Computed values

Fe$_{2}$Ru$_{3}$Ni$_{3}$ in Pmmm by DFT (PBE) → density of states within about 0.2 eV of the Fermi energy 1.087 states/eV per atom, DOS spin polarization near E$_{F}$ 1.78 %, maximum spin magnetic moment on a single atom 2.379 μB
Ir$_{3}$Al$_{4}$ in C2/m, keeping the Ni$_{3}$Al$_{4}$ lattice by DFT (PBEsol) → density of states within about 0.2 eV of the Fermi energy 0.388 states/eV per atom
tetragonal dimolybdenum nitride by DFT-LDA → density of states within about 0.2 eV of the Fermi energy 0.665 states/eV per atom
PtPdNi$_{2}$Ge$_{4}$ in Pm, -1% [001] uniaxial strain by vdW-DF-C09 → density of states within about 0.2 eV of the Fermi energy 0.299 states/eV per atom
MoFeIn in I4mm by DFT (PBE) → density of states within about 0.2 eV of the Fermi energy 0.725 states/eV per atom, Fermi velocity averaged over the Fermi surface 3.137 10⁵ m/s, DOS spin polarization near E$_{F}$ 10.88 %, maximum spin magnetic moment on a single atom 1.768 μB
nickel trialuminide in R$\bar{3}$m by AM05 → density of states within about 0.2 eV of the Fermi energy 0.310 states/eV per atom, Fermi velocity averaged over the Fermi surface 6.950 10⁵ m/s
MnBO$_{3}$ in R$\bar{3}$c by r2SCAN meta-GGA → density of states within about 0.2 eV of the Fermi energy 0.228 states/eV per atom, DOS spin polarization near E$_{F}$ 100 %, maximum spin magnetic moment on a single atom 3.897 μB
L12 Zr$_{3}$Al by r2SCAN meta-GGA → density of states within about 0.2 eV of the Fermi energy 0.713 states/eV per atom, Fermi velocity averaged over the Fermi surface 3.272 10⁵ m/s
RuPtNiSi6 in P3m1 by vdW-DF-C09 → density of states within about 0.2 eV of the Fermi energy 0.260 states/eV per atom
Ni2Cu3Al3 in P-6m2 by DFT (PBE) → density of states within about 0.2 eV of the Fermi energy 0.491 states/eV per atom
Sc$_{6}$GaC$_{2}$Bi in P4/mmm, +3% [001] uniaxial strain by TPSS → density of states within about 0.2 eV of the Fermi energy 0.523 states/eV per atom
PbMoS$_{4}$ in Cmmm by RPBE → density of states within about 0.2 eV of the Fermi energy 0.497 states/eV per atom, DOS spin polarization near E$_{F}$ 19.88 %, maximum spin magnetic moment on a single atom 0.380 μB
GeSc2S2Te2 in R3m by r2SCAN+rVV10 → density of states within about 0.2 eV of the Fermi energy 0.827 states/eV per atom
TaWS4 in P-6m2 by SCAN → density of states within about 0.2 eV of the Fermi energy 0.374 states/eV per atom
Ge3SSe5 in P3m1, on the lattice of Sn3SSe5 by DFT (PBEsol) → density of states within about 0.2 eV of the Fermi energy 0.429 states/eV per atom
Ag$_{2}$In$_{2}$Sn in Cm by DFT (PBE) (remark: doubtful: the k-mesh, or the interpolation on it, may be too coarse) → density of states within about 0.2 eV of the Fermi energy 0.403 states/eV per atom